Computed values

solution equilibrium [MoO4]^2- + C9H7NO <=> [MoO3(C9H6NO)(OH)]^2- with water as the solvent, ligand, in any protonation state: 8-hydroxyquinolinate; r2SCAN-D4/SMD//B3LYP-D4 with no outer waters (remark: not checked against measurements, and ωB97M-V/SMD's mean absolute error on binding constants is 8.1 log units); decimal logarithm of the equilibrium constant K at 25 °C -4.7
aqueous equilibrium [GeCl3(OH)2]⁻ + Cl⁻ + H⁺ ⇌ [GeCl4(OH)(H2O)]⁻; LC-ωPBE-D3(BJ)/SMD//B3LYP-D4 with no outer waters and a literature proton hydration energy (remark: not checked against measurements, and ωB97M-V/SMD's mean absolute error on binding constants is 8.1 log units); decimal logarithm of the equilibrium constant K at 25 °C -1.0
aqueous conversion of [Ti(C2H4NO2)(OH)3(H2O)] and C2H5NO2 into [Ti(C2H4NO2)2(OH)2] with elimination of 2 H2O, ligand, in any protonation state: glycinate; ωB97M-V/SMD//B3LYP-D4 with 12 explicit outer waters plus a DLPNO-CCSD(T) correction found without them (remark: not checked against measurements, and ωB97M-V/SMD's mean absolute error on binding constants is 1.8 log units); decimal logarithm of the equilibrium constant K at 25 °C -0.6
the aqueous equilibrium [WO2(HPO4)(OH)2(H2O)]²⁻ + H3PO4 ⇌ [WO2(HPO4)(H2PO4)(OH)(H2O)]²⁻ + H2O, ligand, in any protonation state: phosphate; ωB97M-V/SMD//B3LYP-D4 with 12 explicit outer waters plus a DLPNO-CCSD(T) correction found without them (remark: not checked against measurements, and ωB97M-V/SMD's mean absolute error on binding constants is 1.8 log units); decimal logarithm of the equilibrium constant K at 25 °C 3.7
aqueous conversion of [Ti(OH)4(H2O)2] and C6H8O7 into [Ti(C6H5O7)(OH)(H2O)2] with elimination of 3 H2O, ligand, in any protonation state: citrate; ωB97M-V/SMD//B3LYP-D4 with no outer waters (remark: not checked against measurements, and ωB97M-V/SMD's mean absolute error on binding constants is 8.1 log units); decimal logarithm of the equilibrium constant K at 25 °C 13.1; ΔG° of reaction at 25 °C -74.6 kJ mol⁻¹
reaction [MoO2Cl(OH)(H2O)2] + Cl⁻ + H⁺ ⇌ [MoO2Cl2(H2O)2] + H2O in aqueous solution; r2SCAN-D4/SMD//B3LYP-D4 with 12 explicit outer waters (remark: not checked against measurements, and ωB97M-V/SMD's mean absolute error on binding constants is 1.8 log units); decimal logarithm of the equilibrium constant K at 25 °C -9.5
aqueous equilibrium [ZrF2(OH)2(H2O)2] + HF + H2O ⇌ [ZrF3(OH)(H2O)4]; ωB97M-V/C-PCM//B3LYP-D4 with no outer waters (remark: not checked against measurements, and ωB97M-V/SMD's mean absolute error on binding constants is 8.1 log units); decimal logarithm of the equilibrium constant K at 25 °C 5.2
the aqueous equilibrium [B(OH)3] + C2H4O2 ⇌ [B(C2H3O2)(OH)2] + H2O, ligand, in any protonation state: acetate; r2SCAN-D4/SMD//B3LYP-D4 with no outer waters (remark: not checked against measurements, and ωB97M-V/SMD's mean absolute error on binding constants is 8.1 log units); decimal logarithm of the equilibrium constant K at 25 °C -5.2
conversion of [MoO2(O2)(H2O)2] to [MoO(O2)2(H2O)2] in water with uptake of H2O2 and release of H2O, ligand, in any protonation state: peroxide; ωB97M-V/C-PCM//B3LYP-D4 with no outer waters (remark: not checked against measurements, and ωB97M-V/SMD's mean absolute error on binding constants is 8.1 log units); decimal logarithm of the equilibrium constant K at 25 °C 7.8
the aqueous equilibrium [Ti(OH)4(H2O)2] + CH4N2O ⇌ [TiO(CH4N2O)(OH)2(H2O)2] + H2O, ligand, in any protonation state: urea; r2SCAN-D4/SMD//B3LYP-D4 with no outer waters (remark: not checked against measurements, and ωB97M-V/SMD's mean absolute error on binding constants is 8.1 log units); decimal logarithm of the equilibrium constant K at 25 °C 0.2
aqueous conversion of [TaO(OH)3(H2O)2] and C6H8O7 into [Ta(C6H6O7)(OH)3(H2O)] with elimination of 2 H2O, ligand, in any protonation state: citrate; PBE0-D3(BJ)/SMD//B3LYP-D4 with 12 explicit outer waters (remark: not checked against measurements, and ωB97M-V/SMD's mean absolute error on binding constants is 1.8 log units); decimal logarithm of the equilibrium constant K at 25 °C 7.2
conversion of [Si(OH)4] to [Si(C2HO4)(OH)3(H2O)] by uptake of one C2H2O4 molecule in water, ligand, in any protonation state: oxalate; PBE0-D3(BJ)/SMD//B3LYP-D4 with no outer waters (remark: not checked against measurements, and ωB97M-V/SMD's mean absolute error on binding constants is 8.1 log units); decimal logarithm of the equilibrium constant K at 25 °C -8.0
the aqueous equilibrium [Si(C6H4O2)(OH)3]⁻ + C6H6O2 ⇌ [Si(C6H4O2)2(OH)]⁻ + 2 H2O, ligand, in any protonation state: catecholate; PBE0-D3(BJ)/SMD//B3LYP-D4 with 12 explicit outer waters (remark: not checked against measurements, and ωB97M-V/SMD's mean absolute error on binding constants is 1.8 log units); decimal logarithm of the equilibrium constant K at 25 °C 4.2
aqueous equilibrium [TaO(OH)3(H2O)2] + H3P2O7⁻ + H⁺ ⇌ [Ta(H2P2O7)(OH)3(H2O)] + 2 H2O, ligand, in any protonation state: pyrophosphate; r2SCAN-D4/SMD//B3LYP-D4 with 12 explicit outer waters (remark: not checked against measurements, and ωB97M-V/SMD's mean absolute error on binding constants is 1.8 log units; a species often fell apart among outer waters); decimal logarithm of the equilibrium constant K at 25 °C 3.8
solution equilibrium [Hf(OH)6]^2- + C2H2O4 <=> [Hf(C2O4)(OH)4]^2- + 2 H2O with water as the solvent, ligand, in any protonation state: oxalate; LC-ωPBE-D3(BJ)/SMD//B3LYP-D4 with no outer waters (remark: not checked against measurements, and ωB97M-V/SMD's mean absolute error on binding constants is 8.1 log units); decimal logarithm of the equilibrium constant K at 25 °C 27.4
equilibrium in water between reactants [CrO3(OH)]⁻ + HF and products [CrO3F]⁻ + H2O; LC-ωPBE-D3(BJ)/SMD//B3LYP-D4 with no outer waters (remark: not checked against measurements, and ωB97M-V/SMD's mean absolute error on binding constants is 8.1 log units); decimal logarithm of the equilibrium constant K at 25 °C 6.0
the aqueous equilibrium [MoO2(OH)2(H2O)] + C3H6O3 ⇌ [MoO2(C3H5O3)(OH)(H2O)] + H2O, ligand, in any protonation state: L-lactate; ωB97M-V/SMD//B3LYP-D4 with 12 explicit outer waters (remark: not checked against measurements, and ωB97M-V/SMD's mean absolute error on binding constants is 1.8 log units); decimal logarithm of the equilibrium constant K at 25 °C 6.0; ΔG° of reaction at 25 °C -34.0 kJ mol⁻¹
conversion of [Hf(C2H3O2)(OH)3(H2O)2] to [Hf(C2H3O2)2(OH)2(H2O)2] in water with uptake of C2H4O2 and release of H2O, ligand, in any protonation state: acetate; ωB97M-V/SMD//B3LYP-D4 with no outer waters (remark: not checked against measurements, and ωB97M-V/SMD's mean absolute error on binding constants is 8.1 log units); decimal logarithm of the equilibrium constant K at 25 °C 2.7; ΔG° of reaction at 25 °C -15.7 kJ mol⁻¹
the aqueous equilibrium [SiO(OH)3]⁻ + C6H6O2 ⇌ [Si(C6H4O2)(OH)3]⁻ + H2O, ligand, in any protonation state: catecholate; LC-ωPBE-D3(BJ)/SMD//B3LYP-D4 with no outer waters (remark: not checked against measurements, and ωB97M-V/SMD's mean absolute error on binding constants is 8.1 log units); decimal logarithm of the equilibrium constant K at 25 °C 6.3
reaction [MoO4]²⁻ + C3H6O3 ⇌ [MoO3(C3H4O3)]²⁻ + H2O in aqueous solution, ligand, in any protonation state: L-lactate; PBE0-D3(BJ)/SMD//B3LYP-D4 with no outer waters (remark: not checked against measurements, and ωB97M-V/SMD's mean absolute error on binding constants is 8.1 log units); decimal logarithm of the equilibrium constant K at 25 °C 5.5
reaction [GeF5(OH)]²⁻ + HF ⇌ [GeF6]²⁻ + H2O in aqueous solution; ωB97M-V/SMD//B3LYP-D4 with 12 explicit outer waters plus a DLPNO-CCSD(T) correction found without them (remark: not checked against measurements, and ωB97M-V/SMD's mean absolute error on binding constants is 1.8 log units); decimal logarithm of the equilibrium constant K at 25 °C 4.4
conversion of [Ru(OH)4(H2O)2] to [Ru(HO2)(OH)3(H2O)2] in water with uptake of H2O2 and release of H2O, ligand, in any protonation state: peroxide; ωB97M-V/SMD//B3LYP-D4 with 12 explicit outer waters (remark: not checked against measurements, and ωB97M-V/SMD's mean absolute error on binding constants is 1.8 log units); decimal logarithm of the equilibrium constant K at 25 °C 1.4; ΔG° of reaction at 25 °C -7.8 kJ mol⁻¹
the aqueous equilibrium [MoOF3(OH)(H2O)] + HF ⇌ [MoOF4(H2O)] + H2O; DLPNO-CCSD(T)/CBS//B3LYP-D4 plus ωB97M-V/SMD solvation with no outer waters (remark: not checked against measurements, and ωB97M-V/SMD's mean absolute error on binding constants is 8.1 log units); decimal logarithm of the equilibrium constant K at 25 °C 0.6
the aqueous equilibrium [Ti(OH)4(H2O)2] + C2H6O2 ⇌ [Ti(C2H5O2)(OH)3] + 3 H2O, ligand, in any protonation state: ethylene glycol; ωB97M-V/SMD//B3LYP-D4 with no outer waters (remark: not checked against measurements, and ωB97M-V/SMD's mean absolute error on binding constants is 8.1 log units); decimal logarithm of the equilibrium constant K at 25 °C 5.0; ΔG° of reaction at 25 °C -28.5 kJ mol⁻¹